Calculated properties

| formula | symmetry | method | remark | mean electron mass [m_e] |
|---|---|---|---|---|
| CsIn4I5 | I4/m | r²SCAN | - | 0.47 |
| Fr2ZnCdI6 | P-3m1 | AM05 | - | 0.66 |
| MgTlBiCl6 | P312 | rMS-RPBEl | - | 1.12 |
| Mg2Cd5STe6 | R3m | r²SCAN | - | 0.16 |
| ordered In0.5Ga0.5S0.75Se0.25 | Cm | optB88-vdW | - | 0.15 |
| Rb2P5N | Fmmm | r²SCAN | doubtful | 1.00 |
| MgPbPAs | I212121 | LDA | - | 0.04 |
| LiCdSeCl | R3m | PBEsol | - | 0.18 |
| Ca3AsBrCl2 | P4/mmm | PBEsol | - | 0.37 |
| Sr2CdPbS4 | P2/m | mBEEF | - | 0.32 |
| LiTiPtIn | F-43m | PBEsol | doubtful: two programs disagree under PBEsol | 1.39 |
| GaAlBSb3 | C2221 | TASK | - | 0.17 |
| La3YIn4O12 | Pm | r²SCAN | - | 0.44 |
| Sr2AlNbO6 | P4/mmm | r²SCAN+rVV10 | - | 0.43 |
| GdFClI | R3m | HSE06+D3(BJ) | - | 0.76 |
| CsNaHgSe2 | I-4m2 | mBJ | - | 0.27 |
| Y2SnMoO8 | I-4 | mBJ | - | 3.66 |
| Sc2SbAsO6 | R3m | PBEsol | - | 0.77 |
| CsTiO6I | P312 | HLE17 | doubtful | 1.10 |
| ordered Hg0.6Zn0.4Se0.2Te0.8 | R3m | HSE06 | - | 0.04 |
| Ca2Zn3SSe4 | R3m | r²SCAN | - | 0.19 |
| Cu2ZrS3 | C2/m | r²SCAN | - | 0.82 |
| TlTaF6 | R-3 | HSE06 | doubtful | 2.65 |
| Zn2Ga2O5 | R3m | mBEEF | - | 0.24 |